SnTi2ZrSe8 (space group C2/m) / r²SCAN / density of states within about 0.4 eV of the Fermi level: 0.202 states/eV per atom
Cr3Si (space group Pm-3n), Ta substituting for Cr, 1 in 24 / HISS / density of states within about 0.4 eV of the Fermi level: 0.403 states/eV per atom
Cu3AlTe4 (space group I-42m), neutral Al vacancy, 32-atom cell / GGA-PBEsol / density of states within about 0.4 eV of the Fermi level: 0.631 states/eV per atom
YLa2MgO (space group P4/mmm), sulfur incorporated on the oxygen sublattice, 1 in 6 / GGA-PBEsol / density of states within about 0.4 eV of the Fermi level: 0.857 states/eV per atom